Computed values

crystal  symmetry  method  average volume per atom [Å^3/atom]
Sn3Si6C  Imm2  GGA-PBEsol  22
PdNi7  R-3m  r2SCAN meta-GGA  11
Cd3Zn2Se3Te2  Cm  HSE06 hybrid DFT  29
Hf2CrRh  P4/mmm  r2SCAN meta-GGA  17